Simulation summary

Within DFT-r2SCAN, LiTl<sub>2</sub>AsF<sub>6</sub> (Fm-3m) is found to have a closest As–F contact distance of 2.07 Å, a closest Li–F contact distance of 2.12 Å and a closest Tl–F contact distance of 2.96 Å.

NbV<sub>2</sub>Se<sub>4</sub> (C2/m) was studied in DFT-r2SCAN, where its closest V–Se contact distance equals 2.52 Å and its closest Nb–Se contact distance equals 2.61 Å.